We ran a learned potential, on a structure that the potential relaxed and DFT didn't on TlAl2TeBr5 in P-1 and found that its MLIP-relaxed volume (no DFT relaxation) is 33.65 A^3/atom, its formation energy from a machine-learning potential on its own relaxed structure without DFT relaxation is -1.106 eV atom⁻¹ and its ML-potential decomposition energy (negative if stable, structure relaxed by the potential and not by DFT) is 20 meV/atom.

We ran a learned potential, on a structure that the potential relaxed and DFT didn't on Li2Co2Al3V5O20 in Cmcm, no. 63 and found that its MLIP-relaxed volume (no DFT relaxation) is 10.83 A^3/atom, its formation energy from a machine-learning potential on its own relaxed structure without DFT relaxation is -2.502 eV atom⁻¹ and its ML-potential decomposition energy (negative if stable, structure relaxed by the potential and not by DFT) is 38 meV/atom.